{"compound": "Sn4Zn3AgBa2", "space_group": "P-4m2, tetragonal", "system": "neutral Sn self-interstitial, 30-atom cell", "method": "r2SCAN meta-GGA", "largest displacement of a host atom [Å]": 3.003}
{"compound": "MgKRbH4", "space_group": "I4mm, tetragonal", "system": "neutral K self-interstitial, 63-atom cell", "method": "r2SCAN meta-GGA", "largest displacement of a host atom [Å]": 0.475}